Calculated properties

formula  case  functional  remark  result
anatase TiO2:F (I41/amd) with F_O on 3.12% of O sites, 1.8×10²¹ cm⁻³  periodically doped with neutral impurities, r2SCAN cell parameters from before doping, excluding SOC  HSE06 on r2SCAN geometries  not checked against measurements  band velocity relative to the undoped band's (corrected for the array's band folding, at the Fermi surface) 1.03; spectral weight kept by the unfolded band (at the Fermi surface) 97 %; share of the band on F (at the Fermi surface) 0.1 %; share of the band on the replaced atom before doping (at the Fermi surface) 0.1 %
anatase TiO2 (I41/amd) with Sn on 1.56% of the Ti sites (4.6×10²⁰ cm⁻³)  periodic array of neutral dopants, at the undoped r2SCAN lattice, no spin-orbit coupling  LAK on r2SCAN geometries  not checked against measurements  band velocity relative to the undoped band's (corrected for the array's band folding, conduction band, at the level that one electron per dopant would reach) 0.99; spectral weight kept by the unfolded band (conduction band, at the level that one electron per dopant would reach) 97 %; share of the band on Sn (conduction band, at the level that one electron per dopant would reach) 0.0 %; share of the band on the replaced atom before doping (conduction band, at the level that one electron per dopant would reach) 1.5 %
In2O3 (Ia-3) doped with hydrogen to 4.8×10²⁰ cm⁻³ (1.04% of the oxygen sites)  periodically doped with neutral impurities, r2SCAN cell parameters from before doping, excluding SOC  TASK on r2SCAN geometries  not checked against measurements  band velocity relative to the undoped band's (corrected for the array's band folding, at the Fermi surface) 0.95; spectral weight kept by the unfolded band (at the Fermi surface) 96 %; share of the band on H (at the Fermi surface) 0.5 %; share of the band on the replaced atom before doping (at the Fermi surface) 0.4 %
F-43m GaAs containing 6.9×10²⁰ cm⁻³ of Hg_Ga defects (3.12% of Ga sites)  periodically doped with neutral impurities, r2SCAN cell parameters from before doping, excluding SOC  LAK on r2SCAN geometries  not checked against measurements  band velocity relative to the undoped band's (corrected for the array's band folding, at the Fermi surface) 0.98; spectral weight kept by the unfolded band (at the Fermi surface) 74 %; share of the band on Hg (at the Fermi surface) 7.1 %; share of the band on the replaced atom before doping (at the Fermi surface) 0.9 %
Zn2SnO4 (P4122) with Sb replacing 12.5% of the Sn atoms, i.e. 1.5×10²¹ Sb atoms per cm³  periodically doped with neutral impurities, r2SCAN cell parameters from before doping, excluding SOC  HSE06 on r2SCAN geometries  not checked against measurements  band velocity relative to the undoped band's (corrected for the array's band folding, at the Fermi surface) 1.03; spectral weight kept by the unfolded band (at the Fermi surface) 94 %; share of the band on Sb (at the Fermi surface) 8.9 %; share of the band on the replaced atom before doping (at the Fermi surface) 3.0 %
fluorine-doped Ga2O3 in the α (R-3c) phase (F on 4.17% of O sites, 2.6×10²¹ F atoms per cm³)  periodically doped with neutral impurities, r2SCAN cell parameters from before doping, excluding SOC  LAK on r2SCAN geometries  not checked against measurements  band velocity relative to the undoped band's (corrected for the array's band folding, at the Fermi surface) 1; spectral weight kept by the unfolded band (at the Fermi surface) 97 %; share of the band on F (at the Fermi surface) 1.5 %; share of the band on the replaced atom before doping (at the Fermi surface) 2.0 %
Ti-doped ZnO (P63mc, 1.39% of Zn sites substituted, 5.9×10²⁰ cm⁻³)  periodically doped with neutral impurities, r2SCAN cell parameters from before doping, excluding SOC  LAK on r2SCAN geometries  not checked against measurements  band velocity relative to the undoped band's (corrected for the array's band folding, at the Fermi surface) 0.98; spectral weight kept by the unfolded band (at the Fermi surface) 96 %; share of the band on Ti (at the Fermi surface) 1.9 %; share of the band on the replaced atom before doping (at the Fermi surface) 0.6 %
BP (F-43m) with C on 6.25% of the P sites (2.7×10²¹ cm⁻³)  periodic array of neutral dopants, at the undoped r2SCAN lattice, no spin-orbit coupling  TASK on r2SCAN geometries  not checked against measurements  band velocity relative to the undoped band's (corrected for the array's band folding, at the Fermi surface) 1; spectral weight kept by the unfolded band (at the Fermi surface) 98 %; share of the band on C (at the Fermi surface) 4.2 %; share of the band on the replaced atom before doping (at the Fermi surface) 3.7 %
Zr-doped Zn2SnO4 (P4122) with 3.12% of the Zn sites substituted (7.7×10²⁰ cm⁻³)  ordered array of neutral impurities, 6 nearest-neighbor O, pure host's r2SCAN lattice, local symmetry 2, spin-orbit coupling neglected  LAK on r2SCAN geometries  not checked against measurements; another form is close in energy, and other methods may prefer it  band velocity relative to the undoped band's (corrected for the array's band folding, at the Fermi surface) 0.98; spectral weight kept by the unfolded band (at the Fermi surface) 98 %; share of the band on Zr (at the Fermi surface) 0.7 %; share of the band on the replaced atom before doping (at the Fermi surface) 0.6 %
CdS:Br (wurtzite, P6₃mc) with Br replacing 1.39% of the S atoms (2.8×10²⁰ cm⁻³)  periodic impurity array (q = 0), undoped r2SCAN+rVV10 latt. params., w/o SOC  TASK on r2SCAN geometries  not checked against measurements  band velocity relative to the undoped band's (corrected for the array's band folding, at the Fermi surface) 1; spectral weight kept by the unfolded band (at the Fermi surface) 98 %; share of the band on Br (at the Fermi surface) 0.6 %; share of the band on the replaced atom before doping (at the Fermi surface) 0.6 %
BAs (F-43m) with Ge on 3.12% of the B sites (1.1×10²¹ cm⁻³)  periodic array of neutral dopants, at the undoped r2SCAN lattice, no spin-orbit coupling  HSE06 on r2SCAN geometries  not checked against measurements  band velocity relative to the undoped band's (corrected for the array's band folding, at the Fermi surface) 1.02; spectral weight kept by the unfolded band (at the Fermi surface) 83 %; share of the band on Ge (at the Fermi surface) 8.4 %; share of the band on the replaced atom before doping (at the Fermi surface) 1.4 %
Ge:Be (Fd-3m, 3.12 at.% substitutional, N_Be = 1.4×10²¹ cm⁻³)  neutral dopants in a periodic supercell, undoped r2SCAN lattice parameters, without SOC, CBM taken at L  TASK on r2SCAN geometries  not checked against measurements  band velocity relative to the undoped band's (corrected for the array's band folding, at the Fermi surface) 0.99; spectral weight kept by the unfolded band (at the Fermi surface) 88 %; share of the band on Be (at the Fermi surface) 2.5 %; share of the band on the replaced atom before doping (at the Fermi surface) 3.1 %
GaP (F-43m) with Te on 6.25% of the P sites (1.5×10²¹ cm⁻³)  periodic array of neutral dopants, at the undoped r2SCAN lattice, no spin-orbit coupling  HSE06 on r2SCAN geometries  not checked against measurements  band velocity relative to the undoped band's (corrected for the array's band folding, at the Fermi surface) 1.03; spectral weight kept by the unfolded band (at the Fermi surface) 94 %; share of the band on Te (at the Fermi surface) 3.6 %; share of the band on the replaced atom before doping (at the Fermi surface) 2.4 %
ZnO (P63mc) with Ca on 1.39% of the Zn sites (5.9×10²⁰ cm⁻³)  periodic array of neutral dopants, at the undoped r2SCAN lattice, no spin-orbit coupling  TASK on r2SCAN geometries  not checked against measurements  band velocity relative to the undoped band's (corrected for the array's band folding, conduction band, at the level that one electron per dopant would reach) 1; spectral weight kept by the unfolded band (conduction band, at the level that one electron per dopant would reach) 98 %; share of the band on Ca (conduction band, at the level that one electron per dopant would reach) 0.2 %; share of the band on the replaced atom before doping (conduction band, at the level that one electron per dopant would reach) 0.7 %
bulk AlAs (F-43m) in which Cd substitutes for 6.25% of the Al (N_Cd = 1.4×10²¹ cm⁻³)  periodically doped with neutral impurities, r2SCAN cell parameters from before doping, excluding SOC  HSE06 on r2SCAN geometries  not checked against measurements; the mass is rough, as the band is strongly mixed  band velocity relative to the undoped band's (corrected for the array's band folding, at the Fermi surface) 0.98
bulk ZnTe (F-43m) in which Cu substitutes for 6.25% of the Zn (N_Cu = 1.1×10²¹ cm⁻³)  periodic impurity array (q = 0), undoped r2SCAN+rVV10 latt. params., w/o SOC  LAK on r2SCAN geometries  not checked against measurements; the mass is rough, as the band is strongly mixed  band velocity relative to the undoped band's (corrected for the array's band folding, at the Fermi surface) 0.93